DFT results

r2SCAN predicts that Pd5Bi2Se2 (palladium bismuth selenide) in C2/m has a formation energy of -0.2 eV/atom.

r2SCAN predicts that Co12Zn2P7 (cobalt zinc phosphide) in P-6 has a mean Bader charge (Co) of 0.16 e, a mean Bader charge (Zn) of 0.72 e and a mean Bader charge (P) of -0.47 e.

r2SCAN gives LiGdCr2O8 in I-4m2 a site moments (Gd) of 6.87 μB.

r2SCAN gives Al2IrMn2RhTi2 in P-4m2 a resistivity times mean free path along worst axis of 125 ×10⁻¹⁶ Ω m².

r2SCAN gives La2TaPt3Si4 (lanthanum tantalum platinum silicide) in P-4m2 a states at the Fermi level per eV per atom of its element (La 5d) of 0.33, a states at the Fermi level per eV per atom of its element (La 4f) of 0.051, a states at the Fermi level per eV per atom of its element (Ta 5d) of 1.41, a states at the Fermi level per eV per atom of its element (Pt 5d) of 0.16 and a states at the Fermi level per eV per atom of its element (Si 3p) of 0.14.

r2SCAN gives Mg2Pt5CuB2 (magnesium platinum copper boride) in P4/mbm a width of hyperbolic range of 0.00 eV and a mean interband ε2 from 800 to 2500 nm of 43.

r2SCAN gives AmBaCaO6Sb in C2/c an electrons per atom (filled shells, Ba 5p) of 5.9, a band centre from the valence band top (filled shells, Ba 5p) of -12.56 eV, an electrons per atom (filled shells, Am 6d) of 1.3, a band centre from the valence band top (filled shells, Am 6d) of -4.52 eV, an electrons per atom (filled shells, Am 5f) of 6.3 and a band centre from the valence band top (filled shells, Am 5f) of -0.79 eV.

r2SCAN gives O12P2STi2 in Cc a hole mass (at 12° from c) of 2.3 m_e, a hole mass (along b) of 3.1 m_e and a hole mass (at 12° from the normal to the bc plane) of 13 m_e.